Computed values

Calculations on a B interstitial defect in 4H-SiC in P6₃mc (μ_tot(q = +1) = 0 μB, μ_tot(q = 0) = 1 μB, q = +1 in a metastable atomic configuration) with DFT (r2SCAN) (remark: one charge is never the lowest (negative U); this method missed its lab check) yield a (0/+1) charge transition level above the VBM of 1.65 eV and a (0/+1) charge transition level below the CBM of 0.95 eV.
With r2SCAN with HSE06 band edges, we obtain for Se on O's site in monoclinic ZrO2 in P21/c (on the 4e site with 3 Zr + 1 O neighbours at a mean 2.21 Å) (remark: the host's gap may be too narrow; the carriers probably lie mostly on the host's atoms) a (0/+2) charge transition level above the VBM of 2.26 eV and a (0/+2) charge transition level below the CBM of 2.94 eV.
With hybrid DFT (HSE06), we obtain for interstitial C in β-Si3N4 in P63/m (net spin 1 μB at charge -1 and 0 μB at charge -2, in a metastable form at charge -2) a (-2/-1) charge transition level above the VBM of 3.81 eV and a (-2/-1) charge transition level below the CBM of 1.96 eV.
With r2SCAN with HSE06 band edges + a polaron self-interaction correction, we obtain for a Cd substitutional on Hf in polar orthorhombic HfO₂ in Pca2₁ (remark: a charge may not be stable; the host's gap may be too narrow; the carriers probably lie mostly on the host's atoms) a (-2/-1) charge transition level above the VBM of 1.16 eV and a (-2/-1) charge transition level below the CBM of 4.93 eV.
Calculations on a vanadium substitutional on In in bixbyite In₂O₃ in Ia3̄ (24d site, 6-fold O coordination, mean distance 2.19 Å) with r2SCAN with HSE06 band edges + a polaron self-interaction correction (remark: less sure for a partly filled d or f shell; the host's gap may be too narrow; this method missed its lab check) yield a (+1/+2) charge transition level above the VBM of 1.68 eV and a (+1/+2) charge transition level below the CBM of 0.93 eV.
With DD-RSH-CAM + a hydrogenic model with r2SCAN's band mass, we obtain for an Ag interstitial defect in zinc-blende InP (remark: a lower state may be missing; less sure for a partly filled d or f shell; this method missed its lab check) a (0/+1) charge transition level above the VBM of 1.45 eV and a (0/+1) charge transition level below the CBM of 0.00 eV.
With rev-vdW-DF2, we obtain for free-standing hexagonal BN monolayer with one B atom replaced by Na (remark: such values missed their lab check) a (-1/0) charge transition level above the VBM of 2.42 eV, a (0/-1) charge transition level relative to the vacuum level of -3.55 eV, a (-2/-1) charge transition level above the VBM of 4.77 eV and a (-1/-2) charge transition level relative to the vacuum level of -1.20 eV.
Calculations on a Fe interstitial defect in hexagonal GaN with hybrid DFT (HSE06) (remark: a lower state may be missing; less sure for a partly filled d or f shell; a charge may not be stable; the host's gap may be too narrow; this method missed its lab check) yield a (+2/+3) charge transition level above the VBM of 0.15 eV and a (+2/+3) charge transition level below the CBM of 3.06 eV.